{"formula": "orthorhombic B6Ni8Tb3", "sg": "Fmmm", "xc": "DFT (PBE)", "cell parameter a [Å]": 5.037, "lattice parameter b [Å]": 8.646, "unit-cell parameter c [Å]": 17.52}
{"formula": "monoclinic ordered HfVSi1.5Ge0.5", "sg": "Pm", "xc": "DFT (r2SCAN)", "calculated density [g/cm3]": 8.313, "average nearest-neighbor distance ⟨dNN⟩ [Å]": 2.498, "cell parameter a [Å]": 5.044, "lattice parameter b [Å]": 3.637, "unit-cell parameter c [Å]": 7.107, "cell angle beta (conventional cell) [°]": 109.4}